Calculated properties

crystal, space group, system, functional, remark, result, experiment
rock-salt MgO, -, "(1 1 0) facet, d_slab = 22.3 Å", PBE+D3(BJ), -, ionization potential 4.77 eV, MgO (Fm-3m): ionisation energy 6.7 eV (MIES)
Hf₃Si₃N₈, Pm, -, PBEsol, -, mean electron effective mass 0.68 electron masses, -
Pb₂HfTiO₆, P4/mmm, -, r2SCAN+rVV10, -, volume 13.0 Å³ per atom, -
AgAsO₂, C2, "(0 0 1) facet, d_slab = 12.6 Å", PBEsol, -, surface energy 0.33 J/m², -
NiAl₂, P3̄m1, "substitutional Sn impurity at the Al site (Sn_Al), site fraction 1/18", PET-OMAD-S (machine-learned potential), -, substitution energy 0.88 eV, -
PtCoNi6, P4/mmm, -, PBE, -, lattice constant a 3.602 Å; lattice constant c 7.140 Å; density 10.86 g/cm³; mean distance to the nearest neighbour 2.494 Å; mean distance from Ni to its 12 nearest neighbours 2.540 Å, -
CoCl₂, -, nanosheet, PW91, -, largest spin moment on one atom 2.539 μB, -
CsK₃Ag₂SbBi, Pm, -, HSE06, doubtful: it includes the strain energy of another functional's geometry, energy of mixing from K4Ag2SbBi and Cs4Ag2SbBi in the Amm2 structure 10.67 meV/atom, -
Fe₂Pt₃Pd₃, P4mm, "substitutional Cu impurity at the Fe site (Cu_Fe) (next to 8 Pd and 4 Pt), x_Cu = 12.5%", PBE, -, density of states within about 0.4 eV of the Fermi level 1.013 states/eV per atom; spin polarisation near the Fermi level -31.00 %; net spin moment of the cell 30.09 μB; largest spin moment on one atom 3.270 μB, -
Mn₃Sn, -, "thin (0001)-oriented layer, roughly 8 Å in thickness, outermost Mn sites occupied by Ni", r2SCAN, -, work function 4.66 eV, -
MgZnO₂, R3̄m, "(101̄0) facet, d_slab = 4.3 Å", r2SCAN, -, mean distance to the nearest neighbour 1.892 Å; distance between the film's outermost nuclei 4.482 Å; shortest distance between two atoms 1.767 Å, -
Li3FeF6, P-31m, "Ni substituting for Li (site 2 of 2), 1 in 9", LDA, -, net spin moment of the cell 16 μB; largest spin moment on one atom 3.759 μB, -